{"compound": "Si₆C", "space_group": "I4̄m2, #119", "system": "Ge substituting for Si (site 4 of 7), with 8.33% germanium", "method": "DFT-PBEsol", "density of states within about 0.4 eV of the Fermi energy [states/eV per atom]": 0.066}
{"compound": "Ti₂IrSi₂", "space_group": "P4/mbm, #127", "system": "Co substituting for Ir, 1/8 substitution", "method": "GAM", "density of states within about 0.4 eV of the Fermi energy [states/eV per atom]": 0.555}